trigonal Ti4Ga2CN [P-3m1, #164] was studied in r2SCAN, where its intraband plasma frequency equals 3.24 eV, its Fermi velocity v_F (rms) equals 3.36 ×10⁵ m/s, its product of resistivity and mean free path equals 18.4 ×10⁻¹⁶ Ω m², its lowest free-carrier plasma energy equals 2.67 eV, its maximum plasma frequency equals 3.49 eV and its figure of merit ρλ along the optimal transport axis equals 15.9 ×10⁻¹⁶ Ω m².